Simulation summary

With r2SCAN meta-GGA, we obtain for defect complex of an oxygen vacancy and an added fluorine atom near the a-SiO<sub>2</sub>/a-InGaZnO<sub>4</sub> heterointerface (0.1 Å into the a-SiO<sub>2</sub> from interface 2) (remark: one site in one model; not checked against measurements) a binding energy E<sub>b</sub> referenced to an isolated F atom, positive for a bound state, with the defect charge unchanged at +1 of 6.99 eV, a binding energy E<sub>b</sub> referenced to an isolated F atom, positive for a bound state, with the defect charge unchanged at 0 of 5.09 eV and a fluorine binding energy (positive when bound, relative to the free atom) for E<sub>F</sub> at the bottom of the conduction band of amorphous InGaZnO<sub>4</sub> of 5.94 eV. With r2SCAN meta-GGA, we obtain for a complex of added F and an N dangling bond (two Si nearest neighbors) in the vicinity of the Si<sub>3</sub>N<sub>4</sub>/Si(001) interface (0.4 Å into the a-Si<sub>3</sub>N<sub>4</sub> from interface 1) (remark: one site in one model; the defect moves or rebonds away from this site; the site was built around H, so may be tight; a lower structure may be missing; its depth differs with its charge; not checked against measurements) a binding energy E<sub>b</sub> referenced to an isolated F atom, positive for a bound state, with the defect charge unchanged at 0 of 0.73 eV, a fluorine binding energy referenced to the free atom for a Fermi level at the silicon valence band edge (positive when bound) of 0.73 eV, an E<sub>b</sub> vs. free F atom (E<sub>F</sub> at Si midgap, positive if bound) of 0.69 eV and a binding energy referenced to a single F atom in vacuum (n-type limit with E<sub>F</sub> at the Si CBM, positive for exothermic binding) of 0.32 eV.